NaLiLu2O4 (Pmma) (metal: Li, role: anode) was studied in DFT-r2SCAN, where its mean voltage with Li down to 0.05 V equals 0.48 V, its capacity for Li down to 0.05 V equals 60 mAh/g and its change of volume with Li down to 0.05 V equals 33 %.
Within DFT-r2SCAN, Cr1 Np1 S3 (Pnma) is found to have a mean voltage with Li down to 0.05 V of 0.91 V, a capacity for Li down to 0.05 V of 417 mAh/g and a change of volume with Li down to 0.05 V of 79 %.